Relaxed structures from a DFT study of gaseous Fe(CO)4(PMe3); name: tetracarbonyl(trimethylphosphine)iron

They can include metastable forms and fragments. An ion may have rearranged or come apart. Learned potentials proposed many of the starting structures.

The neutral form of Fe(CO)4(PMe3) (7 C, 1 Fe, 9 H, 4 O and 1 P atoms, singlet), relaxed in ωB97X-D3(BJ):
22
pbc="F F F"
Fe -0.055 -1.152 -1.104
C -1.118 -0.081 -2.051
O -1.803 0.637 -2.634
C 1.713 -0.989 -1.245
O 2.854 -0.853 -1.308
C -0.118 -2.448 -2.347
O -0.157 -3.272 -3.138
C -0.751 -2.208 0.15
O -1.199 -2.86 0.986
C 1.038 0.054 1.87
P 0.021 0.433 0.416
C 0.688 2.02 -0.161
C -1.584 0.888 1.132
H 1.032 0.886 2.59
H 2.07 -0.144 1.548
H 0.65 -0.853 2.356
H 1.712 1.868 -0.532
H 0.072 2.39 -0.993
H 0.698 2.766 0.647
H -1.475 1.684 1.884
H -2.254 1.231 0.331
H -2.035 0.002 1.601

The cation of Fe(CO)4(PMe3) (7 C, 1 Fe, 9 H, 4 O and 1 P atoms, charge +1, doublet), relaxed in ωB97X-D3(BJ):
22
pbc="F F F"
Fe 0.012 -1.041 -1.21
C -1.605 -0.326 -1.781
O -2.594 0.103 -2.121
C 1.821 -1.303 -0.883
O 2.92 -1.464 -0.673
C 0.096 -2.127 -2.723
O 0.14 -2.798 -3.63
C -0.671 -2.346 -0.037
O -1.08 -3.087 0.714
C 1.05 0.128 1.852
P 0.054 0.555 0.403
C 0.733 2.115 -0.209
C -1.564 0.972 1.098
H 0.98 0.931 2.601
H 2.106 -0.003 1.576
H 0.683 -0.807 2.3
H 1.762 1.962 -0.564
H 0.125 2.484 -1.048
H 0.737 2.871 0.591
H -1.441 1.701 1.912
H -2.217 1.41 0.33
H -2.047 0.069 1.5

The anion of Fe(CO)4(PMe3) (7 C, 1 Fe, 9 H, 4 O and 1 P atoms, charge -1, doublet), relaxed in ωB97X-D3(BJ):
22
pbc="F F F"
Fe -0.196 -1.987 -1.496
C -1.433 -0.735 -1.711
O -2.242 0.087 -1.85
C 1.255 -1.028 -1.889
O 2.173 -0.361 -2.144
C -0.772 -3.143 -2.73
O -1.186 -3.864 -3.541
C -0.5 -2.406 0.21
O -0.729 -2.64 1.325
C 0.447 2.326 -0.126
P 0.455 1.904 1.663
C 1.581 0.453 1.634
C -1.164 1.039 1.78
H 0.219 1.449 -0.749
H 1.433 2.72 -0.416
H -0.304 3.108 -0.317
H 2.607 0.79 1.417
H 1.582 -0.031 2.623
H 1.276 -0.283 0.874
H -1.269 0.268 1.003
H -1.256 0.562 2.767
H -1.98 1.771 1.674
